Simulation summary

Task: estimate the PBE0-D3(BJ)//ωB97X-D3(BJ) result for CH2Br⁻ formation by electron attachment to gas-phase CH3Br with loss of a neutral hydrogen atom (remark: not checked against measurements).
Answer: thermochemical threshold energy at 0 K 3.38 eV

Task: estimate the scalar-relativistic r2SCAN result for the Kr + Hf system (two neutral atoms in free space) (lowest electronic state found, positive if the Hf end is positive).
Answer: dipole moment (0.8 Å apart) -3.48 D, dipole moment (0.9 Å apart) -2.58 D, dipole moment (1 Å apart) -1.80 D, dipole moment (1.1 Å apart) -1.74 D, dipole moment (1.2 Å apart) -0.64 D and dipole moment (1.3 Å apart) -0.32 D

Q: What does r2SCAN give for a Ga atom (bonded to 4 O; 3.89 Å from the defect) at interstitial H (charge -1; as H on metal; nearest metals Zn at 1.7 Å, In at 2.1 Å, Zn at 2.9 Å, Ga at 3.0 Å and In at 3.2 Å) in amorphous InGaZnO4 (remark: not checked against measurements; a learned potential made the glass; usually not the lowest form at this charge; includes a lasting rearrangement of the glass; without the cell's charged background, about 0.2 eV higher per unit of positive charge; with the core hole its sign may differ)?
A: The initial-state Ga 1s binding-energy shift (relative to its element's mean in the defect-free film) is -0.48 eV and the initial-state Ga 1s binding-energy shift (relative to the same atom without the defect) is -0.04 eV.

Q: What does r2SCAN give for boron at the oxygen position in alpha-Al2O3?
A: The distance from the B atom to its nearest neighbour, O (charge +1) is 1.62 Å, the displacement of the B atom from the lattice site (charge +1) is 1.03 Å, the distance from the B atom to its nearest neighbour, Al (charge -3) is 1.85 Å and the displacement of the B atom from the lattice site (charge -3) is 0.04 Å.

Task: estimate the LAK on r2SCAN geometries result for an O atom (bonded to 2 In and 1 Zn; 2.59 Å from the defect) at an O vacancy holding one H (charge +1; as H on metal; the missing O was bonded to 3 In and 1 Zn; nearest metals Zn at 1.9 Å, In at 2.2 Å, In at 2.4 Å, In at 2.6 Å and In at 3.5 Å) in amorphous indium gallium zinc oxide with an atomic ratio of In:Ga:Zn = 2:1:1 (remark: such values missed their lab check; a learned potential made the glass).
Answer: quadrupole coupling C_Q of ¹⁷O 4.46 MHz

Task: estimate the RPBE//rev-vdW-DF2 result for *C2H4 → *CH2CH + *H on NbSi2(10-12) (Si-terminated) (remark: not checked against measurements).
Answer: reaction energy (each species adsorbed separately) -0.10 eV

Task: estimate the scalar-relativistic r2SCAN result for an isolated pair of neutral Al and Pb atoms (lowest electronic state found, positive if the Pb end is positive).
Answer: dipole moment (0.6 Å apart) -0.17 D, dipole moment (0.7 Å apart) 0.94 D, dipole moment (0.8 Å apart) 2.02 D, dipole moment (0.9 Å apart) 0.10 D, dipole moment (1 Å apart) -0.03 D and dipole moment (1.1 Å apart) 0.02 D

Q: What does r2SCAN on r2SCAN+rVV10 geometries give for the adsorbed product of the step O-Si(SiCl3)Cl2* + H2O → O-Si(SiCl3)Cl(OH)* + HCl (earlier: Si2Cl6 binds at O-H and loses Cl as HCl; SiCl3 = trichlorosilyl) on amorphous SiO2 with 4.1 OH per nm² (coverage 0.69 per nm²) (remark: one small patch, and a learned potential made the glass; the surface is metastable, as it has a lower form; the product may have lower forms)?
A: The shift of the vacuum level by the adsorbate (relative to the adsorbate-free surface) is 0.30 eV.

Task: estimate the TASK result for an O vacancy near the interface of SiO2 on the polar faces of GaN (1.2 Å into the amorphous SiO2 from interface 1, the Ga face, (0001), of GaN against SiO2, at a site bonded to 1 Ga + 1 Si) (remark: one site in one model; the same calculation in HSE06 missed its lab check).
Answer: effective correlation energy U (charge +1) -0.54 eV

Task: estimate the HSE06 on r2SCAN geometries result for an O atom (bonded to 2 In and 1 Zn; to 2 In and 2 Zn without the defect; 2.97 Å from the defect) at interstitial H (charge +1; as a hydroxyl; nearest metals Zn at 2.3 Å, Ga at 2.5 Å, Zn at 2.5 Å, In at 2.6 Å and Zn at 2.9 Å) in amorphous indium gallium zinc oxide with an atomic ratio of In:Ga:Zn = 1:1:4 (remark: such values missed their lab check; a learned potential made the glass; includes a lasting rearrangement of the glass).
Answer: quadrupole coupling C_Q of ¹⁷O -3.20 MHz

Task: estimate the r2SCAN result for a Ga atom (with a share of the trapped electrons; neighbours O at 1.91, 1.92 and 1.93 Å; nearest metal Ga at 2.46 Å; 1.52 Å from the defect) at an O vacancy (charge 0; the missing O was bonded to 3 Ga; nearest metals Ga at 1.5 Å, Ga at 1.6 Å, Ga at 2.2 Å, Ga at 3.5 Å and Ga at 3.9 Å) in In-Ga-O in the amorphous phase (In:Ga at. ratio 1:5) (remark: such values missed their lab check; a learned potential made the glass; the sign means little, as η is near 1).
Answer: quadrupole coupling C_Q of ⁷¹Ga -24.1 MHz and field-gradient asymmetry η 0.96

Q: What does ωB97M-V//ωB97X-D3(BJ) give for the gas-phase dissociative ionization e⁻ + SnEtCl3 → SnCl3⁺ + C2H5 + 2 e⁻ (remark: not checked against measurements)?
A: The thermochemical threshold energy at 0 K is 11.45 eV.